DFT results

compound & symmetry & theory & result \\
\hline
tetragonal Pd$_{8}$Ni$_{4}$Y & I4/mmm & r2SCAN & mean Bader charge (Y) 1.88 e; mean Bader charge (Ni) 0.18 e; mean Bader charge (Pd) -0.32 e \\
LiLu(CO3)2 & R-3 & r2SCAN & mean Bader charge (Li) 0.92 e; mean Bader charge (Lu) 2.32 e; mean Bader charge (C) 2.38 e; mean Bader charge (O) -1.33 e \\
Li5BrCl4 & C2/m & r2SCAN & mean Bader charge (Li) 0.91 e; mean Bader charge (Br) -0.89 e; mean Bader charge (Cl) -0.92 e \\
rhombohedral Zr$_{4}$O & R$\bar{3}$ & r2SCAN & mean Bader charge (Zr) 0.37 e; mean Bader charge (O) -1.50 e \\
hexagonal Zr$_{3}$C$_{2}$Sb & P6$_{3}$/mmc & r2SCAN & mean Bader charge (Zr) 1.77 e; mean Bader charge (C) -2.13 e; mean Bader charge (Sb) -1.05 e \\
triclinic C$_{10}$H$_{8}$N$_{14}$O$_{10}$ & P$\bar{1}$ & r2SCAN+rVV10 & mean Bader charge (C) 1.13 e; mean Bader charge (H) 0.39 e; mean Bader charge (O) -0.66 e; mean Bader charge (N) -0.56 e \\
orthorhombic TiNaRbS$_{3}$ & Cmcm & r2SCAN+rVV10 & mean Bader charge (Rb) 0.84 e; mean Bader charge (Na) 0.85 e; mean Bader charge (Ti) 1.84 e; mean Bader charge (S) -1.18 e \\
Pd2InGe & P21/m & r2SCAN & mean Bader charge (Pd) -0.52 e; mean Bader charge (In) 0.64 e; mean Bader charge (Ge) 0.40 e \\